unimolecular gas-phase decomposition of MnCl(CO) to MnCl + CO by B2GP-PLYP-D3(BJ)//ωB97X-D3(BJ) (remark: not checked against measurements; spin-contaminated) → energy required to break the bond at T = 0 K 0.30 eV
InGaZnO4 (amorphous), In atom (neighbours O at 2.04, 2.06, 2.06 and 2.09 Å; nearest metal In at 2.97 Å; 2.52 Å from the defect) at an O vacancy (charge +2; the missing O was bonded to 2 In and 1 Ga; nearest metals Ga at 2.1 Å, In at 2.5 Å, In at 2.5 Å, Ga at 2.6 Å and Ga at 3.3 Å) by DFT-r2SCAN (remark: such values missed their lab check, which had only other elements; a learned potential made the glass) → ¹¹⁵In NMR quadrupolar coupling parameter C_Q -231 MHz, quadrupolar asymmetry parameter ηQ 0.51
H-terminated Si(111) with one H per top-layer Si atom, etch step Cl(g) → Cl (on the site's own Si), with none of the surface's bonds parted (the first reaction of Cl• near the Si-Si back bond of (*Si)3SiCl), A = 1.15 nm² per surface cell by r2SCAN+rVV10 (remark: its electronic state is in doubt; the etchant has already bound at the start; the saddle may be that of another motion; without the halogen atom's spin-orbit coupling) → ZPE correction to the transition-state energy (vs. separated reactants) 0.00 eV
substitutional P at a site 3.9 Å below the Pd(100) surface by rev-vdW-DF2 (remark: this method missed its lab check on pure metals) → substitution energy of P for Pd (P referenced to gas-phase PH3 minus 3/2 H2, Pd to solid Pd) -1.30 eV
hydroxylated (101) surface of α-cristobalite SiO2, 4.9 OH nm⁻², all single silanols, reaction O-Si(nPr)(OMe)2* + H2O + H2O → O-Si(nPr)(OH)(OMe)* + MeOH + H2O (co-reactant's ligand exchange; following O-H* + Si(nPr)(OMe)3 → O-Si(nPr)(OMe)2* + MeOH; the grafted Si is bonded to one O of the surface), lateral cell area of 1.63 nm² by transition-state theory on ωB97M-V//r2SCAN+rVV10 with a CCSD(T) cluster correction (remark: r2SCAN+rVV10 missed its lab check on barriers) → log₁₀ of the first-order rate constant for reaction from the adsorbed state, in s⁻¹, at 100 °C -6.9, log₁₀ of the first-order rate constant for reaction from the adsorbed state, in s⁻¹, at 200 °C -3.0, log₁₀ of the first-order rate constant for reaction from the adsorbed state, in s⁻¹, at 300 °C -0.5, log₁₀ of the first-order rate constant for reaction from the adsorbed state, in s⁻¹, at 400 °C 1.3
unsupported (001) nanosheet comprising 4 cationic layers of orthorhombic Pca21-HfO2, polar axis along c, 2 × (O → 2 F) per face per 26 Å² cell, face polarity as cut by r2SCAN+rVV10 (remark: not checked against measurements; the film left that phase as it relaxed, and what it became depends on the search) → average bond length of 2-fold coordinated F at the positive polar surface 2.10 Å, average Bader charge on F atoms bonded to 2 cations at the positively polarized surface -0.74 e, average bond length of 3-fold coordinated O at the positive polar surface 2.06 Å, average Bader charge on O atoms bonded to 3 cations at the positively polarized surface -1.28 e
the reaction SiH3OC(CH3)(CHC(CH3)(O))* → acac* + SiH3* on Si-terminated PtSi(011) (axes b < a < c), acac: acetylacetonate by r2SCAN+rVV10//rev-vdW-DF2 (remark: the same calculation in rev-vdW-DF2 missed its lab check; a lower, chelated state may have been missed; the saddle is mainly another motion than the bond's breaking) → barrier height from the adsorbed reactant to the transition state 1.28 eV
adsorbed cyclo-C(CHCH)CHCHCHCHCH on the (0001) surface of ruthenium by optB88-vdW//rev-vdW-DF2 (remark: the same calculation in rev-vdW-DF2 missed its lab check) → ΔE_form (ref. CH4(g) and H2(g)) 5.80 eV
Cu (space group Fm-3m), O trapped at a vacancy, vacancies in equilibrium, under 1 bar of O2, if no compound forms by DFT-r2SCAN (remark: not checked against measurements) → log10 of the oxygen solubility (atoms per host atom) at 100 °C -7.9, log10 of the oxygen solubility (atoms per host atom) at 400 °C -5.8, log10 of the oxygen solubility (atoms per host atom) at 800 °C -4.8
Al(CH3)Br* on Mo(321) by optB88-vdW//rev-vdW-DF2 (remark: the same calculation in rev-vdW-DF2 missed its lab check; some starts fell apart, so it may be short-lived) → E_form using solid Al and HBr, CH4 and H2 gases as references -2.91 eV
MgO, vacancy–H defect pair (v_Mg–H_i), charge +1, spin 1, about Cs symmetry, nucleus: O with 5 Mg at 2.05 to 2.09 Å, 3.03 Å from the atom with the most spin, mean of 2 alike by r2SCAN on HSE06 geometries (remark: HSE06, which gave the structure, may spread the hole too far; in a test radical the isotropic part was over 25% off the all-electron value) → ¹⁷O A_iso -9.18 MHz, ¹⁷O anisotropic HFCC A_aniso (A∥ = A_iso + 2A_aniso) -10.2 MHz
amorphous mixed oxide of indium, gallium and zinc in the atomic proportions 2:1:1, Ga atom (bonded to 4 O; 3.20 Å from the defect) at interstitial H (charge -1; as H on metal; nearest metals In at 1.8 Å, Ga at 2.6 Å, Zn at 2.7 Å, Zn at 2.7 Å and In at 2.7 Å) by LAK on r2SCAN geometries (remark: such values missed their lab check; a learned potential made the glass; usually not the lowest form at this charge; includes a lasting rearrangement of the glass; the sign means little, as η is near 1) → quadrupole interaction constant C_Q of the ⁷¹Ga nucleus 15.8 MHz
C49 TiSi2 (space group Cmcm, No. 63), at the r2SCAN equilibrium geometry, lattice constants ordered a < c < b by DFT-PBEsol → specific Sharvin conductance, (001) plane 0.374 ×10¹⁵ S/m², specific Sharvin conductance, (100) plane 0.367 ×10¹⁵ S/m², specific Sharvin conductance, (010) plane 0.227 ×10¹⁵ S/m², specific Sharvin conductance, (110) plane 0.361 ×10¹⁵ S/m², specific Sharvin conductance, (101) plane 0.380 ×10¹⁵ S/m², specific Sharvin conductance, (011) plane 0.368 ×10¹⁵ S/m²
amorphous Al2O3 bearing 7.2 OH groups per square nanometer, S atom (in a molecule with no bond to the surface; bonded to H and C) of intact adsorbed PhSH, at a coverage of 0.90/nm² by HSE06 ΔSCF on r2SCAN+rVV10 geometries (remark: not checked against measurements; one small patch, and a learned potential made the glass; the surface is metastable, as it has a lower form) → core-level S 2p3/2 binding-energy shift (relative to S bonded to H and C in gaseous PhSH) 0.15 eV
β-Si3N4(0001) (NH2: 6.0 nm⁻², NH: 6.0 nm⁻²), etch step (*N)2GeF2 + H2O(g) → (*N)GeF2(OH) + *NH (H2O breaking the Ge-N back bond; once the site has reacted with 1 HF; Ge in place of the reacting Si atom; the site also has a dative bond to *NH2), 1.50 nm² slab model by r2SCAN+rVV10 → μ⊥(products adsorbed) − μ⊥(initial surface) per cell, positive toward the vacuum -0.27 e Å
the reaction SiF3N(CH3)2* → N(CH3)2* + SiF3* on Si-terminated CoSi2(111) by harmonic transition-state theory on rev-vdW-DF2 (remark: this method missed its lab check on barriers; only an estimate, as no saddle converged) → lg(k_fwd/s⁻¹) at 200 °C 0.3, lg(k_fwd/s⁻¹) at 300 °C 2.1, lg(k_fwd/s⁻¹) at 400 °C 3.4, base-10 logarithm of the per-site reverse rate constant in s⁻¹ at 300 °C and unit coverages -2.8, log10 of the reactive sticking coefficient at 300 °C -11.0